Calculations on beryllium substituting for boron in tetragonal Ag2GaBS4 (I-4) with r²SCAN with HSE06 band edges yield an E(0/-1) - E_VBM of 0.14 eV and an E_CBM - E(0/-1) of 2.68 eV.
With r²SCAN with HSE06 band edges, we obtain for lithium substituting for magnesium in maricite-type AgMgVO4 (equilibrated with the crystal's decomposition phases) (remark: further charges may be stable) a charge-state 0 formation energy (E_F at the VB maximum) of 1.06 eV and a charge-state -1 formation energy (E_F at the VB maximum) of 1.83 eV.